Simulation summary

Cl_O in low-density a-InGaZnO4 (4.75 g/cm³), at an O site originally bonded to Ga at 1.83 Å, Zn at 2.00 Å, In at 2.06 Å, Fermi level at the conduction band minimum, against ½Cl2 and ½O2
functional: HISS
remark: a learned potential made the glass; not checked against measurements; one site in one model; the ion has left its site, so it's more like an interstitial near a neutral vacancy
defect formation energy, q = -1: 2.23 eV

SiCH3 adsorbed on Si-terminated tetragonal MoSi2(112) precovered with 14.5 O per nm², 1.24 nm² cell
functional: rev-vdW-DF2
remark: this method missed its lab check on clean surfaces; the surface itself rearranges; the layer rearranges into a higher form than its reference, and a lower one may exist; the layer has a lower arrangement that the search missed; may include a further rebuilding of the surface
reaction energy to form it from the gases CH4, SiH4 and H2: 1.13 eV
adsorption energy difference from the bare surface (positive if weaker): 1.30 eV

an O vacancy near the interface of nitrided SiO2 on the polar faces of 4H-SiC, 3.0 Å into the amorphous SiO2 from interface 1, the Si face, (0001), of 4H-SiC against nitrided SiO2, at a site bonded to 2 Si, Fermi level at the VBM of 4H-SiC, against O2 molecules
functional: HISS
remark: one site in one model; not checked against measurements
formation energy (q = +1): 4.02 eV
formation energy (q = 0): 4.86 eV

CH3CCHCCH3 adsorbed on Al-terminated θ-CuAl2(001)
functional: rev-vdW-DF2
remark: this method missed its lab check
energy of formation from CH4(g) and H2(g): 4.26 eV